crystal & symmetry & functional & result \\
\hline
hafnium zirconium sulfide (HfZrS$_4$) & C2/m & PBE+D3(BJ) & volume per atom 21.6 Å³ per atom \\
lutetium yttrium scandium oxide (Lu$_2$YSc$_3$O$_9$) & P3m1 & DFT-r2SCAN & average electron effective mass 1.38 m₀ \\